{"compound": "Zr6CuBi2", "space_group": "P-62m", "system": "Hf substituting for Zr (11-fold site), 5.56% Hf", "method": "GGA-PBE", "DOS within ~0.4 eV of E_F [states/eV per atom]": 0.809}
{"compound": "Ga5AsSb4", "space_group": "R3m, rhombohedral", "method": "r²SCAN", "remark": "doubtful", "DOS within ~0.4 eV of E_F [states/eV per atom]": 0.026}
{"compound": "Mo3ReS8", "space_group": "Pmm2, orthorhombic", "system": "Bi_Mo (site 1 of 3), substitution level 1/6", "method": "GGA-PBEsol", "DOS within ~0.4 eV of E_F [states/eV per atom]": 0.405}
{"compound": "WGeSi", "space_group": "Amm2", "system": "Sn substituting for Ge (next to 1 Ge, 4 Si and 5 W), 25% Sn", "method": "r²SCAN+SOC", "DOS within ~0.4 eV of E_F [states/eV per atom]": 0.183}